First-principles data

Within HSE06, KN<sub>3</sub>NpO<sub>11</sub> [C2/c, monoclinic] is found to have a high-frequency dielectric constant of 2.42, an index of refraction of 1.55, a n<sub>max</sub> − n<sub>min</sub> of 0.165, a below-bandgap Fresnel reflectance of 0.047 and an α<sub>e</sub> of 17.5 Å³ per formula unit. Within r²SCAN, Sr2ZnCoO2Se2 [P3m1] is found to have a highest phonon frequency ω<sub>max</sub> of 635 1/cm, a centroid of the phonon DOS of 206 1/cm, a Debye temperature from the mean phonon frequency of 395 K, a largest phonon DOS gap of 141 1/cm, an E<sub>ZPE</sub> of 38.3 meV atom⁻¹ and an isochoric specific heat capacity (298 K) of 0.367 J/g·K.